Formula	System	Method	Remark	Result
oxygen vacancy (V_O) close to the interface between amorphous Al2O3 and amorphous InGaZn4O7	1.3 Å into the amorphous Al2O3 from interface 2, at a site bonded to 2 Al + 1 In	hybrid DFT (HSE06)	one site in one model; one charge is only metastable; includes a wider rearrangement of the stack; a lower structure may be missing; this method missed its lab check	ε(+2/0) − E_VBM, a-InGaZn4O7 3.39 eV; trap level (+2/0) below E_C of a-InGaZn4O7 -0.92 eV; ε(+2/0) − E_VBM, a-Al2O3 3.42 eV; trap level (+2/0) below E_C of a-Al2O3 2.02 eV
interstitial O near the interface of amorphous HfO2 on amorphous InGaZn4O7	0.5 Å into the amorphous InGaZn4O7 from interface 1, bonded to 1 Ga + 1 Hf + 1 O at charge 0, bonded to 1 Ga + 1 Hf + 2 Zn at charge -2	hybrid DFT (HSE06)	one site in one model; a metastable level; the glass itself may hold the carrier; this method missed its lab check	ε(0/-1) − E_VBM, a-InGaZn4O7 2.21 eV; trap level (0/-1) below E_C of a-InGaZn4O7 0.27 eV; ε(0/-1) − E_VBM, a-HfO2 1.91 eV; trap level (0/-1) below E_C of a-HfO2 3.65 eV; ε(-1/-2) − E_VBM, a-InGaZn4O7 1.71 eV; trap level (-1/-2) below E_C of a-InGaZn4O7 0.76 eV